First-principles data

At the r2SCAN level, an O atom (bonded to 4 In; 3.10 Å from the defect) at interstitial H (charge -1; as a hydroxyl; nearest metals In at 2.5 Å, In at 2.6 Å, In at 2.6 Å, In at 2.7 Å and In at 3.0 Å) in a-InZnO (In:Zn = 5:1) (remark: such values missed their lab check; a learned potential made the glass; it may ionize in a larger cell; metals trap two of the electrons, and in HSE06 such forms are almost never as stable as charge +1; includes a lasting rearrangement of the glass) shows a nuclear quadrupole coupling constant C_Q of ¹⁷O of -3.42 MHz and an asymmetry η_Q of the quadrupole coupling tensor of 0.50.
According to HSE06 ΔSCF on r2SCAN+rVV10 geometries, a surface Hf atom (bonded to 5 F and 3 O; 2.0 Å below the adsorbate-free surface's top heavy atom) beside intact adsorbed acetylacetone (enol) on fluorinated monoclinic HfO2(-111) with a surface F density of 18.3 × 10¹⁴ cm⁻² (adsorbate coverage of 0.76 per nm²) (remark: its lab check passed, but had no case like this; the surface is metastable, as it has a lower form; a bond of the surface opens; less sure for a transition metal in a compound) has a ΔBE(Hf 4f7/2) vs. the substrate peak of 0.95 eV.
According to ωB97M-V/SMD//B3LYP-D4, the third transition state in the aqueous cleavage of the B-O bond of B(OH)2-OB(OH)2 (a cluster model of B2O3) by water (3 further explicit waters, in pure water, associative path; at this point: H transfer) has a bond order (Wiberg) of the B–O linkage to the departing fragment of 0.55, a q_IAO(central B) of 0.91 e and a charge of the departing O atom in the intrinsic atomic orbital basis of -0.67 e.
According to detailed balance with unit sticking on rev-vdW-DF2, Al(C2H5)2(acetylacetonate) adsorbed on Al/Rh-terminated RhAl(110) (acac: acetylacetonate) (remark: this method missed its lab check on binding energies) has a log10 k_des (s⁻¹) at 200 °C of 3.5, a log10 k_des (s⁻¹) at 300 °C of 6.6 and a log10 k_des (s⁻¹) at 400 °C of 8.8.
According to HSE06, oxygen vacancy in amorphous gallium–zinc oxide (Ga:Zn atomic ratio 5:1) (number of atoms: 174, sample index: 7, Fermi level: CBM, reference: ½O2) (remark: a learned potential made the glass; not checked against measurements) has a formation plus migration energy for long-range diffusion, from the lowest-energy site, charge state +2 of 5.04 eV.
According to ωB97X-D3(BJ), gaseous AlMe2(GeH3) (name: (germyl)dimethylaluminium) has a Hirshfeld atomic charge of Al of 0.51 e, a net Hirshfeld charge of each methyl (CH3) ligand of -0.18 e and a Hirshfeld charge on the germyl ligand of -0.15 e.
At the r2SCAN+rVV10 level, ethanethiol adsorbed on TiN(100) (clean surface) (supercell area of 1.16 nm²) shows a Δμ_z of the cell on adsorption, with z along the outward normal and positive meaning positive end outward of 0.27 e Å, a change in work function upon adsorption of -0.44 eV, a shift in the adsorption energy due to zero-point vibrations of 0.03 eV and an entropy change on adsorption (harmonic approximation, 250 °C, 1 bar) of -157 J/(mol K).
According to r2SCAN+rVV10, a C atom (in C14H16Ru; bonded to 3 C and Ru; one of 2 alike) of reacted Ru(EtCp)2 (split into C14H16Ru (on Ru) and 2 × H (on Ru)) on pristine ruthenium (0001) substrate (adsorbate coverage of 0.99 per nm²) (remark: other products may be lower) has a minimum bond distance r_min(C–C) of 1.42 angstrom, a length of the longest carbon–carbon bond of 1.50 angstrom, a C-Ru bond distance of 2.21 angstrom and a height above the topmost non-hydrogen atom of the adsorbate-free surface of 4.0 angstrom.
At the r2SCAN-D4//ωB97X-D3(BJ) level, gaseous n-C4F9 (name: nonafluorobutyl radical) (remark: this method's mean absolute error is over its lab check's limit) shows an adiabatic electron affinity E_ea of 1.85 eV.
At the optB88-vdW//r2SCAN+rVV10 level, the reaction C5H9O2* + H2O → tBuCOOH + OH* at a full inhibitor layer of pivalic acid (bound by tBuCOOH + OH* → C5H9O2* + H2O; 2.8 per nm²) on non-crystalline SiO2 with 4.1 surface OH groups per square nanometer (supercell area of 1.45 nm²) (remark: r2SCAN+rVV10 missed its lab check on layers' densities and losses; one patch of a glass that a learned potential made; the slab has a lower form) shows an energy change of reaction from isolated reactants to adsorbed products of -0.33 eV, a ΔE_r for non-interacting reactants going to non-interacting products of 0.49 eV and a desorption energy of the gaseous by-product of 0.82 eV.
At the HSE06 on r2SCAN geometries level, an O atom (bonded to 1 In, 1 Ga and 2 Zn; 3.41 Å from the defect) at interstitial H (charge -1; as H on metal; nearest metals Zn at 1.7 Å, In at 1.8 Å, Ga at 2.5 Å, Zn at 3.3 Å and Zn at 3.3 Å) in InGaZnO4 (amorphous, quench rate = 270 K/ps) (remark: such values missed their lab check; a learned potential made the glass; usually not the lowest form at this charge) shows a nuclear quadrupole coupling constant C_Q of ¹⁷O of -3.99 MHz.
At the ωB97M-V//r2SCAN+rVV10 level, the reaction H2(g) + Cl* → H* + HCl(g) (exchange with a surface group; the two bonds swap partners) at a surface Ge atom next to Ge on Cl-covered Si(001)-2×1 (surface supercell of 2.36 nm²) (remark: not checked against measurements) shows an energy of adsorption before reaction, with negative values for bound states of -0.04 eV, an energy change on going from the separated reactants to the separated products of 0.45 eV, a pre-desorption reaction energy, from separated reactants to adsorbed products of 0.26 eV and a desorption energy of the gaseous product of 0.19 eV.
At the r2SCAN+rVV10//rev-vdW-DF2 level, the reaction CHCHCHCCH* → CHCHCH* + CHC* on Al-terminated RuAl(100) (remark: not checked against measurements) shows a reaction energy at infinite separation of the adsorbed species of 0.75 eV.
According to PBEsol, a 5-atom Bi cluster on Si(100)-(2×1):H with one H on each dimer atom (lowest-energy structure found, unreacted with the surface) (remark: the same calculation in r2SCAN+rVV10 missed its lab check) has an average energy per atom needed to remove all atoms of the cluster from the surface to vacuum as free atoms of 2.33 eV.
At the unimolecular rate theory on r2SCAN-D4//PBE0-D3(BJ) level, gaseous CH2CHCHCO (at 10 Pa with 100 Pa N2 as the bath gas) (remark: the same calculation in ωB97M-V missed its lab check on main-group rates; faster routes may be missing; the fastest channel needs a change of spin, so may be far slower; a species has a lower, rearranged form) shows a log k upper limit (base 10, k in s⁻¹) for total one-step unimolecular decomposition at 100 °C of -20.7, a log k upper limit (base 10, k in s⁻¹) for total one-step unimolecular decomposition at 200 °C of -12.7, a log k upper limit (base 10, k in s⁻¹) for total one-step unimolecular decomposition at 300 °C of -7.7, a log k upper limit (base 10, k in s⁻¹) for total one-step unimolecular decomposition at 400 °C of -4.3 and a temperature giving an upper bound of 0.01 s⁻¹ on the total first-order rate constant for one-step unimolecular decomposition of 495 °C.
At the HSE06 on r2SCAN+rVV10 geometries level, bismuth-doped ZrO2 in the polar Pca2_1 phase, Bi on 6.25% of cation sites with compensating V_O on 1.56% of O sites (stress-free, single Zr30Bi2O63 special quasirandom structure, collective polarization reversal through the nonpolar tetragonal intermediate) (remark: not checked against measurements) shows a ferroelectric switching barrier of 50.3 meV per formula unit.